Relaxed structures from a DFT study of Ti on Bi's site in BiSbTe3 (P2/m)

They can include metastable forms and reference structures, such as a clean host or a free molecule. Learned potentials proposed many of the starting structures, and made any amorphous part.

A periodic cell (Bi9Sb10Te30Ti, charge +1), relaxed in r2SCAN+rVV10 with forces of up to 0.11 eV/Å left:
50
Lattice="-7.5259 8.6777 0.0044 5.0161 4.3389 10.3884 2.5098 8.6777 -10.3928" pbc="T T T"
Sb 1.311 10.825 -8.391
Bi -2.512 13.051 -8.365
Te -3.678 15.443 -6.874
Te 0.095 8.664 -6.691
Te 0.113 12.99 -6.705
Te -1.205 6.511 -3.751
Te -1.208 10.847 -3.758
Te 2.444 8.674 -3.699
Te -5.103 13.032 -3.678
Te 2.466 13.005 -3.694
Te -1.204 15.149 -3.723
Sb 1.247 6.507 -1.97
Bi -2.487 8.671 -2.046
Sb -6.286 10.847 -2.022
Sb 1.241 10.808 -1.987
Bi -2.493 13.016 -2.024
Bi 5.008 12.979 -2.031
Bi -2.504 17.332 -2.001
Sb 1.255 15.161 -1.939
Te -0.004 4.349 0.005
Te -0.003 8.685 0.005
Te 3.759 10.854 0.011
Te -0.003 12.993 0.023
Te -3.759 15.176 0.026
Te 3.772 15.187 0.025
Te 0.01 17.347 0.004
Te -3.868 6.651 0.096
Te -7.353 8.67 0.121
Te -3.85 10.694 0.119
Ti -5.024 8.674 1.784
Bi 2.509 4.324 2.035
Sb -1.277 6.488 1.97
Sb -1.265 10.868 2.001
Sb 6.292 10.876 1.989
Sb -1.233 15.209 2.012
Bi 2.478 8.681 2.05
Bi 2.489 13.039 2.054
Te -2.747 8.667 3.44
Te 1.372 1.921 3.536
Te 1.164 6.492 3.749
Te 5.12 8.7 3.692
Te -2.431 13.011 3.711
Te 1.156 10.834 3.768
Te 1.211 15.226 3.775
Te 3.799 6.529 6.638
Te -3.705 10.822 6.644
Te -0.116 8.667 6.704
Te -0.087 13.039 6.686
Bi 2.529 8.666 8.351
Sb -1.268 10.826 8.37

A periodic cell (Bi9Sb10Te30Ti, charge -1, atomic moments summing to 1.5 μB), relaxed in r2SCAN+rVV10:
50
Lattice="-7.5259 8.6777 0.0044 5.0161 4.3389 10.3884 2.5098 8.6777 -10.3928" pbc="T T T"
Sb 1.313 10.846 -8.389
Bi -2.506 13.081 -8.357
Te -3.696 15.382 -6.845
Te 0.096 8.672 -6.702
Te 0.102 13.003 -6.703
Te -1.222 6.507 -3.761
Te -1.217 10.844 -3.755
Te 2.428 8.684 -3.694
Te 2.474 12.983 -3.671
Te -5.103 13.055 -3.682
Te -1.211 15.15 -3.713
Sb 1.251 6.493 -1.995
Bi -2.507 8.676 -2.044
Sb 1.28 10.819 -1.978
Sb -6.305 10.858 -1.961
Bi -2.499 13.001 -2.032
Bi 5.051 12.992 -2.016
Bi -2.488 17.324 -2.015
Sb 1.274 15.153 -1.923
Te -0.008 4.321 -0.045
Te 3.755 6.5 0
Te -0.012 8.68 0.005
Te 3.749 10.846 0.003
Te 0.006 13.02 0.005
Te 3.754 15.187 -0.001
Te 0.007 17.335 -0.001
Te -3.836 6.618 0.076
Te -7.416 8.675 0.064
Te -3.823 10.733 0.079
Ti -5.001 8.689 1.865
Bi 2.485 4.29 2.022
Sb -1.254 6.515 2.002
Bi 2.471 8.678 2.045
Sb -1.268 10.835 2.029
Sb 6.317 10.881 2.018
Bi 2.487 13.035 2.037
Sb -1.238 15.204 2.002
Te -2.648 8.65 3.459
Te 1.322 1.982 3.563
Te 5.11 8.685 3.685
Te -2.453 12.995 3.697
Te 1.195 6.482 3.751
Te 1.192 10.838 3.766
Te 1.217 15.211 3.753
Te 3.776 6.527 6.644
Te -3.711 10.832 6.639
Te -0.121 8.675 6.702
Te -0.105 13.024 6.69
Bi 2.478 8.681 8.344
Sb -1.256 10.851 8.379

A periodic cell (Bi9Sb10Te30Ti, atomic moments summing to 0.8 μB), relaxed in r2SCAN+rVV10 with forces of up to 0.11 eV/Å left:
50
Lattice="-7.5259 8.6777 0.0044 5.0161 4.3389 10.3884 2.5098 8.6777 -10.3928" pbc="T T T"
Sb 1.321 10.829 -8.405
Bi -2.5 13.062 -8.366
Te -3.7 15.412 -6.853
Te 0.101 8.673 -6.695
Te 0.114 12.997 -6.7
Te -1.208 6.507 -3.755
Te -1.211 10.85 -3.757
Te 2.438 8.682 -3.7
Te -5.095 13.048 -3.689
Te 2.454 12.999 -3.691
Te -1.203 15.153 -3.722
Sb 1.248 6.505 -1.979
Bi -2.494 8.673 -2.042
Sb -6.297 10.848 -2.001
Sb 1.249 10.814 -1.979
Bi -2.504 13.01 -2.024
Bi 5.02 12.982 -2.029
Bi -2.499 17.33 -2.007
Sb 1.259 15.153 -1.926
Te 0.003 4.333 -0.017
Te -0.005 8.683 0.003
Te 3.748 10.851 0.003
Te 0.002 13.007 0.014
Te -3.759 15.178 0.018
Te 3.769 15.189 0.011
Te 0.006 17.343 0.005
Te -3.855 6.629 0.074
Te -7.39 8.672 0.078
Te -3.834 10.719 0.095
Ti -5.01 8.677 1.824
Bi 2.496 4.311 2.032
Sb -1.278 6.499 1.977
Sb -1.269 10.856 2.021
Sb 6.301 10.885 1.991
Bi 2.488 13.036 2.047
Sb -1.23 15.206 2.009
Bi 2.478 8.677 2.052
Te -2.691 8.667 3.464
Te 1.346 1.956 3.564
Te 5.121 8.693 3.696
Te -2.436 13.006 3.715
Te 1.17 6.488 3.76
Te 1.173 10.832 3.779
Te 1.212 15.223 3.775
Te 3.787 6.528 6.635
Te -3.71 10.822 6.636
Te -0.111 8.664 6.698
Te -0.088 13.025 6.687
Bi 2.508 8.669 8.348
Sb -1.269 10.827 8.376

A periodic cell (Bi19Sb20Te60Ti, charge +1), relaxed in r2SCAN+rVV10:
100
Lattice="10.0357 4.3389 -10.3972 -2.5098 13.0166 10.3928 12.5419 4.3389 10.384" pbc="T T T"
Te 11.379 6.237 -6.898
Te 7.604 4.324 -6.705
Te 9.972 4.329 -3.692
Te 6.321 6.462 -3.734
Te 13.876 6.508 -3.75
Te 9.975 8.629 -3.695
Bi 5.039 4.333 -2.025
Sb 8.785 6.492 -1.987
Sb 16.283 6.483 -1.983
Bi 12.549 8.657 -2.017
Sb 8.756 10.821 -1.988
Te 7.508 4.319 0.022
Te 3.758 6.482 0.014
Te 11.282 6.498 0.009
Te 7.522 8.664 0.002
Te 15.055 8.679 0.01
Te 18.827 10.846 0.01
Te 11.284 10.853 -0.003
Te 7.521 12.999 -0.028
Te 15.049 13.035 0.009
Te 3.665 1.999 0.117
Te 11.19 15.337 0.102
Te 7.713 17.344 0.106
Ti 10.019 17.34 1.767
Bi 2.508 4.308 2.026
Bi 10.013 4.325 2.043
Sb 6.282 6.506 2.008
Sb 13.811 6.501 1.999
Bi 2.498 8.66 2.045
Bi 10.019 8.676 2.037
Bi 17.545 8.667 2.034
Sb 6.286 10.847 1.993
Sb 13.806 10.835 2.003
Sb 21.363 10.814 1.98
Bi 10.027 13.022 2.011
Bi 17.547 13.013 2.042
Sb 6.301 15.203 1.978
Sb 13.769 15.182 1.984
Te 12.287 17.35 3.427
Te 8.869 15.433 3.487
Te 5.083 4.337 3.698
Te 5.086 8.688 3.7
Te 12.607 8.676 3.694
Te 8.717 10.874 3.749
Te 5.107 13.043 3.675
Te 12.599 13.018 3.685
Te 20.157 12.977 3.677
Te 16.193 15.191 3.741
Te 1.188 6.471 3.757
Te 8.716 6.513 3.762
Te 16.237 6.499 3.754
Te 16.232 10.84 3.759
Te 11.366 6.496 6.646
Te 3.831 10.846 6.636
Te 11.357 10.842 6.637
Te 3.828 15.17 6.639
Te 11.356 15.182 6.63
Te 18.871 15.153 6.626
Te 7.482 4.343 6.731
Te 3.824 6.519 6.666
Te -0.073 8.667 6.712
Te 7.458 8.673 6.712
Te 14.982 8.655 6.708
Te 7.473 13.03 6.693
Te 14.977 12.997 6.7
Te 14.952 17.347 6.688
Bi 2.529 13.009 8.333
Bi 17.554 17.332 8.349
Bi 10.035 4.332 8.366
Sb 6.274 6.522 8.436
Sb 13.785 6.508 8.363
Bi 2.53 8.666 8.359
Bi 10.047 8.689 8.368
Sb -1.271 10.828 8.371
Sb 13.772 10.846 8.41
Sb 6.275 10.862 8.398
Bi 10.051 13.02 8.358
Bi 17.558 13.01 8.369
Sb 6.272 15.174 8.402
Sb 13.774 15.175 8.386
Bi 10.046 17.345 8.357
Te 12.541 8.665 10.389
Te 8.776 10.842 10.391
Te 5.008 13.015 10.387
Te 12.541 13.001 10.397
Te 8.776 15.181 10.395
Te 16.298 15.171 10.387
Te 12.544 17.347 10.395
Te 16.321 19.517 10.394
Sb 11.304 10.833 12.384
Bi 7.497 13.01 12.418
Sb 3.738 15.181 12.372
Sb 11.293 15.17 12.398
Bi 15.039 17.347 12.424
Te 10.09 13.004 14.083
Te 6.159 15.169 14.136
Te 13.729 15.176 14.147
Te 10.096 17.347 14.083
Te 8.847 15.176 17.034
Te 12.474 17.343 17.064

A periodic cell (Bi19Sb20Te60Ti, charge -1, atomic moments summing to 1.5 μB), relaxed in r2SCAN+rVV10:
100
Lattice="10.0357 4.3389 -10.3972 -2.5098 13.0166 10.3928 12.5419 4.3389 10.384" pbc="T T T"
Te 11.337 6.302 -6.819
Te 7.612 4.342 -6.696
Te 13.871 6.517 -3.76
Te 9.97 4.337 -3.693
Te 6.328 6.467 -3.732
Te 9.967 8.661 -3.694
Bi 5.014 4.316 -2.003
Sb 8.763 6.479 -1.97
Sb 16.316 6.518 -1.981
Bi 12.547 8.684 -2.031
Sb 8.771 10.822 -1.996
Te 7.527 4.341 -0.004
Te 3.757 6.495 0.006
Te 11.285 6.508 0.011
Te 7.526 8.674 0.004
Te 15.054 8.681 0.008
Te 11.286 10.855 0.003
Te 7.521 13.011 -0.008
Te 3.702 2.057 0.078
Te 11.223 15.3 0.077
Te 7.649 17.357 0.074
Ti 10.028 17.354 1.838
Bi 2.495 4.281 2.045
Bi 10.008 4.328 2.036
Sb 6.278 6.495 1.994
Sb 13.81 6.513 1.988
Bi 2.497 8.662 2.04
Bi 10.02 8.691 2.036
Bi 17.563 8.676 2.019
Sb 21.382 10.832 2.002
Sb 6.289 10.858 1.997
Sb 13.808 10.863 1.983
Bi 17.552 13.023 2.037
Bi 10.016 13.066 2.028
Sb 6.337 15.207 2.007
Sb 13.774 15.22 2.015
Te 12.347 17.352 3.497
Te 8.838 15.391 3.573
Te 5.082 4.333 3.706
Te 16.242 6.514 3.75
Te 5.09 8.678 3.695
Te 12.614 8.69 3.688
Te 5.11 13.034 3.697
Te 12.605 13.035 3.69
Te 20.153 13.005 3.693
Te 1.185 6.488 3.761
Te 8.706 6.514 3.759
Te 16.237 10.849 3.751
Te 8.71 10.876 3.758
Te 16.213 15.204 3.758
Te 11.361 6.496 6.643
Te 3.831 10.849 6.641
Te 11.359 10.843 6.63
Te 3.831 15.174 6.644
Te 11.359 15.192 6.622
Te 18.88 15.164 6.629
Te 7.482 4.341 6.732
Te 3.827 6.534 6.662
Te -0.074 8.682 6.712
Te 7.447 8.675 6.704
Te 14.98 8.667 6.704
Te 7.462 13.032 6.689
Te 14.979 13.009 6.695
Te 14.957 17.349 6.681
Bi 17.556 17.349 8.345
Bi 10.065 4.338 8.388
Sb 13.786 6.497 8.409
Bi 2.51 8.688 8.376
Bi 10.041 8.681 8.365
Sb -1.264 10.844 8.422
Sb 13.783 10.842 8.403
Sb 6.266 10.863 8.405
Bi 2.515 13.014 8.364
Bi 10.046 13.028 8.357
Bi 17.562 13.002 8.372
Sb 6.267 15.186 8.405
Sb 13.782 15.189 8.387
Bi 10.053 17.372 8.353
Sb 6.273 6.539 8.462
Te 8.776 6.518 10.394
Te 5.025 8.689 10.396
Te 12.544 8.675 10.388
Te 8.778 10.851 10.393
Te 5.016 13.02 10.392
Te 12.542 13.012 10.392
Te 8.78 15.188 10.395
Te 16.301 15.182 10.391
Te 12.544 17.353 10.398
Te 16.299 19.522 10.378
Sb 11.302 10.838 12.397
Bi 7.505 13.018 12.427
Sb 3.738 15.155 12.42
Sb 11.3 15.186 12.382
Bi 15.056 17.359 12.419
Te 10.101 13.017 14.088
Te 13.729 15.188 14.144
Te 10.101 17.356 14.082
Te 6.178 15.174 14.164
Te 8.854 15.18 17.036
Te 12.467 17.349 17.084

A periodic cell (Bi19Sb20Te60Ti, atomic moments summing to 0.8 μB), relaxed in r2SCAN+rVV10:
100
Lattice="10.0357 4.3389 -10.3972 -2.5098 13.0166 10.3928 12.5419 4.3389 10.384" pbc="T T T"
Te 11.34 6.282 -6.858
Te 7.606 4.335 -6.708
Te 13.87 6.514 -3.757
Te 9.971 4.336 -3.692
Te 6.323 6.471 -3.736
Te 9.972 8.643 -3.696
Bi 5.033 4.337 -2.027
Sb 8.78 6.495 -1.982
Sb 16.291 6.501 -1.996
Bi 12.553 8.676 -2.03
Sb 8.764 10.83 -2.003
Te 7.511 4.327 0.007
Te 3.756 6.489 0.006
Te 11.283 6.507 0.007
Te 7.522 8.669 0.003
Te 15.053 8.679 0.004
Te 11.285 10.855 -0.003
Te 7.519 13.005 -0.024
Te 3.678 2.03 0.097
Te 11.214 15.313 0.077
Te 7.664 17.36 0.078
Ti 10.027 17.363 1.786
Bi 2.489 4.298 2.038
Bi 10.009 4.329 2.035
Sb 6.276 6.502 1.997
Sb 13.811 6.51 1.995
Bi 2.495 8.664 2.036
Bi 10.018 8.687 2.035
Bi 17.554 8.679 2.021
Sb 21.372 10.832 1.992
Sb 6.287 10.855 1.997
Sb 13.809 10.856 1.988
Bi 10.028 13.048 2.006
Bi 17.547 13.025 2.037
Sb 6.318 15.217 1.972
Sb 13.775 15.208 1.994
Te 8.855 15.423 3.515
Te 12.341 17.345 3.464
Te 5.075 4.335 3.699
Te 16.241 6.51 3.747
Te 5.083 8.686 3.692
Te 12.61 8.688 3.685
Te 16.236 10.85 3.749
Te 8.718 10.881 3.748
Te 5.107 13.045 3.675
Te 12.602 13.032 3.682
Te 20.149 13.004 3.689
Te 1.184 6.485 3.758
Te 8.708 6.514 3.755
Te 16.21 15.203 3.755
Te 11.359 6.501 6.643
Te 11.354 10.846 6.634
Te 3.826 10.851 6.637
Te 3.826 15.175 6.639
Te 11.356 15.19 6.632
Te 18.872 15.161 6.625
Te 7.482 4.34 6.728
Te 3.815 6.53 6.66
Te -0.072 8.671 6.712
Te 7.453 8.677 6.705
Te 14.979 8.662 6.706
Te 7.47 13.032 6.691
Te 14.98 13.006 6.697
Te 14.958 17.349 6.685
Bi 2.52 13.008 8.345
Bi 17.557 17.345 8.339
Bi 10.04 4.335 8.368
Sb 6.27 6.535 8.45
Sb 13.775 6.504 8.375
Bi 2.518 8.678 8.365
Bi 10.039 8.688 8.365
Sb -1.273 10.842 8.402
Sb 13.775 10.849 8.404
Sb 6.27 10.86 8.397
Bi 10.048 13.025 8.355
Bi 17.559 13.012 8.372
Sb 6.267 15.182 8.399
Sb 13.778 15.184 8.385
Bi 10.047 17.357 8.358
Te 8.768 6.514 10.384
Te 5.023 8.686 10.384
Te 12.537 8.674 10.384
Te 8.775 10.849 10.388
Te 5.011 13.02 10.384
Te 12.539 13.01 10.391
Te 8.776 15.186 10.39
Te 16.299 15.179 10.386
Te 12.543 17.353 10.394
Te 16.313 19.521 10.385
Sb 11.299 10.838 12.395
Bi 7.495 13.015 12.425
Sb 3.732 15.163 12.394
Sb 11.293 15.181 12.388
Bi 15.044 17.354 12.42
Te 10.091 13.015 14.083
Te 6.168 15.177 14.143
Te 13.727 15.182 14.14
Te 10.092 17.353 14.079
Te 8.839 15.184 17.033
Te 12.469 17.346 17.072

A periodic cell (Bi9Sb10Te30Ti, charge +1), relaxed in HSE06:
50
Lattice="-7.5259 8.6777 0.0044 5.0161 4.3389 10.3884 2.5098 8.6777 -10.3928" pbc="T T T"
Sb 1.318 10.83 -8.4
Bi -2.507 13.059 -8.376
Te -3.665 15.473 -6.936
Te 0.104 8.664 -6.733
Te 0.114 12.989 -6.738
Te -1.2 6.512 -3.716
Te 2.43 8.671 -3.659
Te -1.198 10.84 -3.719
Te -1.198 15.134 -3.67
Te -5.117 13.018 -3.638
Te 2.465 13.014 -3.648
Sb 1.248 6.502 -1.962
Bi -2.487 8.668 -2.036
Sb -6.281 10.84 -2.011
Sb 1.243 10.8 -1.977
Bi -2.491 13.013 -2.015
Bi 4.995 12.975 -2.017
Bi -2.509 17.329 -1.984
Sb 1.258 15.166 -1.921
Te -0.012 4.354 0.006
Te -0.002 8.686 0
Te 3.769 10.852 0.008
Te -0.002 12.992 0.021
Te -3.764 15.17 0.022
Te 3.768 15.189 0.027
Te 0.016 17.342 0.001
Te -3.877 6.672 0.116
Te -7.333 8.672 0.136
Te -3.862 10.676 0.134
Ti -5.03 8.68 1.738
Bi 2.506 4.315 2.021
Sb -1.286 6.493 1.974
Bi 2.476 8.684 2.037
Sb -1.273 10.871 2.002
Sb 6.298 10.886 1.987
Bi 2.487 13.043 2.036
Sb -1.233 15.215 2.006
Te -2.778 8.674 3.384
Te 1.378 1.895 3.482
Te 1.162 6.493 3.705
Te 5.126 8.701 3.655
Te 1.155 10.84 3.728
Te -2.431 13.01 3.673
Te 1.205 15.223 3.732
Te 3.807 6.533 6.682
Te -3.693 10.825 6.69
Te -0.093 13.042 6.711
Te -0.113 8.671 6.752
Bi 2.538 8.659 8.361
Sb -1.265 10.825 8.373

A periodic cell (Bi9Sb10Te30Ti, charge -1, net moment 2 μB), relaxed in HSE06:
50
Lattice="-7.5259 8.6777 0.0044 5.0161 4.3389 10.3884 2.5098 8.6777 -10.3928" pbc="T T T"
Sb 1.329 10.85 -8.394
Bi -2.501 13.086 -8.374
Te -3.73 15.345 -6.857
Te 0.109 8.67 -6.738
Te 0.102 13.016 -6.726
Te -1.209 6.5 -3.721
Te 2.426 8.684 -3.659
Te -1.211 10.843 -3.719
Te -1.207 15.142 -3.674
Te -5.109 13.034 -3.639
Te 2.458 12.997 -3.64
Sb 1.247 6.489 -1.99
Bi -2.508 8.67 -2.024
Sb 1.272 10.82 -1.978
Bi -2.501 12.994 -2.017
Bi 5.045 12.988 -2.004
Bi -2.485 17.318 -2.002
Sb -6.305 10.846 -1.949
Sb 1.271 15.151 -1.921
Te 0.006 4.316 -0.041
Te 3.762 6.509 -0.01
Te -7.442 8.682 0.037
Te -0.006 8.68 0.007
Te 3.74 10.841 -0.013
Te 0.009 13.024 -0.005
Te 3.75 15.181 -0.018
Te 0.006 17.328 0.001
Te -3.83 6.599 0.051
Te -3.815 10.755 0.056
Ti -5.016 8.688 1.842
Bi 2.484 4.295 2.013
Sb -1.275 6.54 1.997
Bi 2.48 8.681 2.026
Sb -1.276 10.831 2.013
Sb 6.332 10.891 2.003
Bi 2.484 13.04 2.015
Sb -1.237 15.202 1.992
Te 1.291 2.023 3.546
Te -2.61 8.668 3.463
Te 1.174 6.496 3.717
Te 5.121 8.681 3.651
Te 1.186 10.839 3.731
Te -2.449 12.981 3.664
Te 1.194 15.211 3.723
Te 3.784 6.525 6.692
Te -0.093 8.68 6.747
Te -3.702 10.832 6.682
Te -0.093 13.015 6.727
Bi 2.492 8.676 8.363
Sb -1.253 10.846 8.393

A periodic cell (Bi9Sb10Te30Ti, net moment 1 μB), relaxed in HSE06:
50
Lattice="-7.5259 8.6777 0.0044 5.0161 4.3389 10.3884 2.5098 8.6777 -10.3928" pbc="T T T"
Sb 1.338 10.837 -8.41
Bi -2.496 13.075 -8.376
Te -3.7 15.418 -6.893
Te 0.114 8.668 -6.739
Te 0.115 13.005 -6.733
Te -1.201 6.505 -3.724
Te 2.42 8.675 -3.661
Te -1.203 10.838 -3.724
Te 2.449 13.006 -3.654
Te -1.2 15.14 -3.677
Te -5.115 13.028 -3.649
Sb 1.249 6.498 -1.973
Bi -2.495 8.665 -2.033
Sb -6.297 10.849 -1.98
Sb 1.248 10.809 -1.972
Bi -2.501 13.008 -2.019
Bi 5.005 12.974 -2.016
Bi -2.504 17.323 -1.989
Sb 1.268 15.157 -1.915
Te 0 4.333 -0.02
Te 0 8.682 -0.003
Te 3.755 10.846 -0.003
Te 0.004 13.007 0.007
Te -3.765 15.175 0.011
Te 3.758 15.186 0.004
Te 0.012 17.335 0
Te -3.85 6.634 0.083
Te -7.399 8.671 0.075
Te -3.835 10.71 0.102
Ti -5.018 8.682 1.779
Bi 2.487 4.304 2.022
Sb -1.286 6.523 1.992
Bi 2.479 8.68 2.037
Sb -1.273 10.854 2.016
Sb 6.315 10.895 1.982
Bi 2.488 13.038 2.024
Sb -1.231 15.215 2
Te -2.67 8.672 3.437
Te 1.329 1.958 3.533
Te 1.173 6.497 3.719
Te 5.127 8.692 3.652
Te 1.176 10.84 3.735
Te -2.435 12.999 3.672
Te 1.205 15.215 3.724
Te 3.802 6.526 6.674
Te -0.106 8.667 6.74
Te -3.699 10.824 6.676
Te -0.096 13.026 6.722
Bi 2.514 8.66 8.354
Sb -1.262 10.83 8.382

A periodic cell (Bi9Sb10Te30Ti, charge +1), relaxed in DD-RSH-CAM:
50
Lattice="-7.5259 8.6777 0.0044 5.0161 4.3389 10.3884 2.5098 8.6777 -10.3928" pbc="T T T"
Sb 1.315 10.828 -8.396
Bi -2.504 13.056 -8.362
Te -3.663 15.479 -6.916
Te 0.105 8.662 -6.708
Te 0.118 12.987 -6.711
Te -1.202 6.513 -3.746
Te 2.43 8.674 -3.684
Te -1.204 10.842 -3.749
Te -5.119 13.024 -3.663
Te 2.461 13.014 -3.675
Te -1.2 15.137 -3.699
Sb 1.247 6.505 -1.968
Bi -2.49 8.669 -2.048
Sb -6.286 10.843 -2.017
Sb 1.242 10.804 -1.984
Bi -2.496 13.012 -2.028
Bi 4.998 12.978 -2.031
Bi -2.509 17.33 -1.997
Sb 1.257 15.165 -1.929
Te -0.01 4.352 0.005
Te -0.003 8.685 0.002
Te 3.766 10.854 0.009
Te -0.002 12.992 0.021
Te -3.763 15.169 0.025
Te 3.77 15.189 0.027
Te 0.015 17.343 0.002
Te -3.879 6.673 0.119
Te -7.334 8.669 0.14
Te -3.86 10.675 0.139
Ti -5.027 8.68 1.755
Bi 2.508 4.318 2.033
Sb -1.283 6.491 1.979
Sb -1.268 10.871 2.007
Sb 6.294 10.881 1.991
Sb -1.232 15.21 2.012
Bi 2.479 8.683 2.052
Bi 2.49 13.041 2.051
Te -2.778 8.673 3.403
Te 1.385 1.889 3.503
Te 1.164 6.492 3.739
Te 5.128 8.698 3.683
Te -2.428 13.008 3.699
Te 1.159 10.837 3.761
Te 1.208 15.222 3.764
Te 3.802 6.533 6.649
Te -0.116 8.669 6.727
Te -3.694 10.824 6.662
Te -0.095 13.044 6.688
Bi 2.534 8.661 8.347
Sb -1.264 10.828 8.369

A periodic cell (Bi9Sb10Te30Ti, charge -1, net moment 2 μB), relaxed in DD-RSH-CAM:
50
Lattice="-7.5259 8.6777 0.0044 5.0161 4.3389 10.3884 2.5098 8.6777 -10.3928" pbc="T T T"
Sb 1.331 10.846 -8.392
Bi -2.501 13.082 -8.362
Te -3.737 15.325 -6.818
Te 0.109 8.669 -6.712
Te 0.103 13.011 -6.697
Te -1.212 6.498 -3.754
Te -1.214 10.847 -3.753
Te 2.426 8.686 -3.685
Te -5.111 13.036 -3.67
Te 2.45 13 -3.671
Te -1.205 15.145 -3.708
Sb 1.247 6.491 -1.993
Bi -2.509 8.67 -2.033
Sb 1.269 10.824 -1.983
Sb -6.305 10.85 -1.957
Bi -2.505 12.996 -2.027
Bi 5.038 12.99 -2.017
Bi -2.487 17.317 -2.012
Sb 1.269 15.154 -1.928
Te 0.004 4.321 -0.039
Te -3.827 6.586 0.044
Te -7.456 8.679 0.03
Te -0.006 8.68 0.007
Te 3.743 10.841 -0.01
Te 0.007 13.021 -0.003
Te -3.763 15.185 -0.004
Te 3.754 15.182 -0.014
Te 0.007 17.33 0.003
Te -3.808 10.767 0.051
Ti -5.017 8.685 1.857
Bi 2.484 4.3 2.023
Sb -1.274 6.535 2
Bi 2.482 8.678 2.038
Sb -1.271 10.833 2.014
Sb 6.332 10.886 2.007
Bi 2.486 13.039 2.027
Sb -1.237 15.2 1.996
Te -2.584 8.67 3.5
Te 1.289 2.044 3.588
Te 5.12 8.679 3.679
Te -2.447 12.981 3.69
Te 1.178 6.495 3.753
Te 1.191 10.839 3.764
Te 1.198 15.212 3.757
Te -3.707 10.831 6.649
Te 3.783 6.523 6.655
Te -0.095 8.678 6.72
Te -0.094 13.021 6.7
Bi 2.491 8.675 8.352
Sb -1.255 10.844 8.388

A periodic cell (Bi9Sb10Te30Ti, net moment 1 μB), relaxed in DD-RSH-CAM:
50
Lattice="-7.5259 8.6777 0.0044 5.0161 4.3389 10.3884 2.5098 8.6777 -10.3928" pbc="T T T"
Sb 1.339 10.836 -8.403
Bi -2.495 13.071 -8.361
Te -3.7 15.42 -6.872
Te 0.116 8.667 -6.716
Te 0.117 13.001 -6.708
Te -1.204 6.507 -3.753
Te -1.209 10.84 -3.754
Te 2.419 8.678 -3.685
Te -5.119 13.032 -3.672
Te 2.444 13.008 -3.679
Te -1.202 15.143 -3.704
Sb 1.248 6.502 -1.979
Bi -2.499 8.666 -2.046
Sb 1.245 10.814 -1.981
Sb -6.299 10.852 -1.99
Bi -2.505 13.006 -2.031
Bi 5.006 12.977 -2.03
Bi -2.505 17.325 -2.004
Sb 1.267 15.158 -1.926
Te 0 4.336 -0.019
Te -0.002 8.682 -0.001
Te 3.753 10.848 -0.002
Te 0.003 13.006 0.008
Te -3.764 15.174 0.013
Te 3.763 15.186 0.006
Te 0.012 17.337 0.001
Te -3.851 6.633 0.081
Te -7.402 8.666 0.076
Te -3.831 10.709 0.105
Ti -5.018 8.681 1.791
Bi 2.489 4.305 2.037
Sb -1.284 6.521 1.999
Sb -1.268 10.853 2.02
Sb 6.311 10.888 1.987
Bi 2.493 13.038 2.039
Sb -1.23 15.211 2.006
Bi 2.481 8.679 2.052
Te -2.668 8.673 3.458
Te 1.337 1.958 3.562
Te 5.127 8.688 3.677
Te -2.43 12.998 3.696
Te 1.176 6.495 3.75
Te 1.183 10.84 3.763
Te 1.208 15.213 3.755
Te 3.799 6.526 6.644
Te -3.702 10.825 6.647
Te -0.109 8.666 6.715
Te -0.098 13.03 6.697
Bi 2.511 8.662 8.341
Sb -1.262 10.83 8.375
